Computed values

## TiMnRuSn in F-43m, (110) surface, 6.5 Å film
MVS results
remark: doubtful
E_vac − EF: 4.35 eV

## BaMg₅Pt₂ in Immm, no. 71, (010) face, 12.2 Å slab
HSE06 results
E_vac − EF: 3.09 eV